Calculated properties

formula & space group & method & remark & magnetic moment per atom [μB/atom] \\
\hline
KIrGe3 & I4mm & r2SCAN & - & 0.00 \\
RbAuTe & Cmcm & PBE & - & 0.00 \\
CuHgO2 & P21/c & r²SCAN+rVV10 & - & 0.00 \\
Al3La2Zn & R-3m & r2SCAN & - & 0.00 \\
Ba2NiO6Ta & R-3m & r²SCAN+U & the magnetic order is undecided & 0.10 \\
lanthanum diselenide & P21/c & HSE06+D3 & - & 0.00 \\
cesium cobalt trichloride & Pm-3m & r²SCAN+U+rVV10 & - & 0.00 \\
AsMn2TeTl & P4mm & r2SCAN & - & 0.00 \\